We ran DFT-r2SCAN on Cs2Pb2O5 [C2/m] and found that its net magnetic moment μ is 0.00 Bohr magnetons per atom. We ran DFT-r2SCAN on orthorhombic MnFeCrS4 [Imma, No. 74] and found that its cell volume per atom is 18.4 A^3/atom. We ran DFT-r2SCAN on rhombohedral RuOsIr2 [R-3, No. 148] and found that its volumetric mass density is 20.07 g/cm3, its signed distance to the hull of all other phases (positive above) is 39 meV per atom, its cohesive energy per atom is 7.16 eV/atom and its D(EF) is 0.73 per eV per atom. When monoclinic LiH6AsO6 [P2_1, No. 4] is calculated with r2SCAN+rVV10, the cell volume per atom is 7.0 A^3/atom.